DFT results

Q: What does HISS + transition-state theory with r2SCAN prefactors give for a-SnO2:H_i (mean value over samples) (remark: a learned potential made the glass; the activation energy is too high, to judge by measurements on In-Ga-Zn oxides)?
A: The common logarithm of the defect's diffusion coefficient in cm² s⁻¹, charge state +1, 100 °C is -19.8, the common logarithm of the defect's diffusion coefficient in cm² s⁻¹, charge state +1, 200 °C is -16.0, the common logarithm of the defect's diffusion coefficient in cm² s⁻¹, charge state +1, 300 °C is -13.5 and the common logarithm of the defect's diffusion coefficient in cm² s⁻¹, charge state +1, 400 °C is -11.8.

Task: estimate the r2SCAN + transition-state theory result for interstitial H in non-crystalline In-W oxide of metal ratio In:W = 14:1 (mean value over samples) (remark: a learned potential made the glass; the activation energy is too high, to judge by measurements on In-Ga-Zn oxides).
Answer: log10 of the defect diffusion coefficient in cm²/s at 100 °C, with the Fermi level at the CBM and trapping at charge -1 -18.2, log10 of the defect diffusion coefficient in cm²/s at 200 °C, with the Fermi level at the CBM and trapping at charge -1 -14.8, log10 of the defect diffusion coefficient in cm²/s at 300 °C, with the Fermi level at the CBM and trapping at charge -1 -12.5 and log10 of the defect diffusion coefficient in cm²/s at 400 °C, with the Fermi level at the CBM and trapping at charge -1 -10.9

Task: estimate the HISS + transition-state theory with r2SCAN prefactors result for interstitial H in amorphous In-Sn-Zn-O with an In:Sn:Zn atomic ratio of 4:1:1 (150-atom model no. 6) (remark: a learned potential made the glass; the activation energy is too high, to judge by measurements on In-Ga-Zn oxides).
Answer: common logarithm of the defect's diffusion coefficient in cm² s⁻¹, charge state +1, 100 °C -22.9, common logarithm of the defect's diffusion coefficient in cm² s⁻¹, charge state +1, 200 °C -18.1, common logarithm of the defect's diffusion coefficient in cm² s⁻¹, charge state +1, 300 °C -15.0 and common logarithm of the defect's diffusion coefficient in cm² s⁻¹, charge state +1, 400 °C -12.8

Q: What does r2SCAN + transition-state theory give for interstitial H in non-crystalline Sn-Zn oxide of metal ratio Sn:Zn = 1:1 (mean value over samples) (remark: a learned potential made the glass; the activation energy is too high, to judge by measurements on In-Ga-Zn oxides)?
A: The common logarithm of the defect's diffusion coefficient in cm² s⁻¹, charge state +1, 100 °C is -17.0, the common logarithm of the defect's diffusion coefficient in cm² s⁻¹, charge state +1, 200 °C is -13.8, the common logarithm of the defect's diffusion coefficient in cm² s⁻¹, charge state +1, 300 °C is -11.7 and the common logarithm of the defect's diffusion coefficient in cm² s⁻¹, charge state +1, 400 °C is -10.3.